DFT results

## V_O with added H near the a-SiO2/a-InGaZnO4 interface (model 2), 2.1 Å into the amorphous InGaZnO4 from interface 2
HSE06 results
remark: one site in one model; a lower structure may be missing; the passivant doesn't stay bonded at the defect; its depth differs with its charge; not checked against measurements
E_B, positive when bound, relative to interstitial H 5.0 Å deep in amorphous InGaZnO4, E_F = E_VBM of amorphous InGaZnO4: -0.09 eV
hydrogen binding energy with respect to interstitial H 5.0 Å into amorphous InGaZnO4 (positive = bound), Fermi level in the middle of the amorphous InGaZnO4 band gap: -0.09 eV
hydrogen binding energy with respect to interstitial H 5.0 Å into amorphous InGaZnO4 (positive = bound), Fermi level at the conduction-band minimum of amorphous InGaZnO4: -0.09 eV